InGaZnO4 (amorphous, surface OH: 6.9 nm⁻²), band of the C-C stretch of CH3 bonded to C (mixed with the wag of SiH2 bonded to N and O; the lower in wavenumber of 2 such; 2 modes per cell) at the reacting site before the step O-H* + O-SiH2(NEt2)* → (O)2SiH2* + HNEt2 (earlier: SiH2(NEt2)2 binds at O-H and loses NEt2 as HNEt2), 1.2 nm² surface cell | GGA-PBEsol (remark: not checked against measurements; one small patch, and a learned potential made the glass) | IR intensity per cell with the field normal to the surface: 0.4 km/mol